C on O's site next to Mg on Ga's site in β-Ga2O3 [C2/m] (charge 0, spin 1/2, on the O site with 3 Ga at a mean 1.91 Å and the Ga site with 6 O at a mean 2.00 Å, about C1 symmetry, nucleus: O with 3 Ga at 1.84 to 1.91 Å, 2.94 Å from the atom with the most spin) was studied in PBEsol on HSE06 geometries, where its a$_{iso}$(¹⁷O) equals -22.5 MHz, its ¹⁷O dipolar hyperfine coupling T (A∥ = a$_{iso}$ + 2T) equals -4.60 MHz, its C$_Q$(¹⁷O) equals 6.41 MHz and its atomic spin population (Voronoi partitioning) equals 0.030 electrons.

Within r2SCAN on HSE06 geometries, the Ge–O complex ($\mathrm{Ge_{Y}}$–$\mathrm{O_{i}}$) in cubic Y$_2$O$_3$ (charge +2, spin 1/2, on the Y site with 6 O at a mean 2.28 Å, about C1 symmetry, nucleus: O with 1 O at 1.44 Å and 3 Y at 2.25 to 2.39 Å, 3.45 Å from the atom with the most spin) (remark: in a test radical the isotropic part was over 25% off the all-electron value) is found to have an a$_{iso}$(¹⁷O) of -3.81 MHz and a ¹⁷O dipolar hyperfine coupling T (A∥ = a$_{iso}$ + 2T) of -7.44 MHz.

Au replacing In ($\mathrm{Au_{In}}$) in bixbyite In$_2$O$_3$ (charge +1, spin 1/2, on the In site with 6 O at a mean 2.18 Å, about Ci symmetry, nucleus: O with 3 In at 2.13 to 2.20 Å and 1 Au at 2.27 Å, 2.27 Å from the atom with the most spin, mean of 2 alike) was studied in PBEsol on HSE06 geometries (remark: this charge is never the stable one), where its a$_{iso}$(¹⁷O) equals -67.6 MHz, its ¹⁷O dipolar hyperfine coupling T (A∥ = a$_{iso}$ + 2T) equals -35.3 MHz, its C$_Q$(¹⁷O) equals -2.99 MHz and its atomic spin population (Voronoi partitioning) equals 0.233 electrons.

Ti on Zr's site next to interstitial F in monoclinic ZrO2 [P21/c] (charge -2, spin 1/2, about C1 symmetry, nucleus: O with 3 Zr at 2.13 to 2.20 Å and 1 Ti at 2.30 Å, 2.3 Å from the atom with the most spin) was studied in PBEsol on HSE06 geometries, where its a$_{iso}$(¹⁷O) equals -1.45 MHz, its ¹⁷O dipolar hyperfine coupling T (A∥ = a$_{iso}$ + 2T) equals -1.82 MHz, its C$_Q$(¹⁷O) equals 0.37 MHz and its atomic spin population (Voronoi partitioning) equals 0.014 electrons.